We ran r2SCAN+rVV10 on anatase TiO₂:Sc,Sb (1 Sc and 1 Sb at Ti sites, 16-formula-unit cell) (lowest-energy ordering sampled, stress-free Pm structure) (remark: not checked against measurements) and found that its theoretical VBM–CBM gap is 2.63 eV.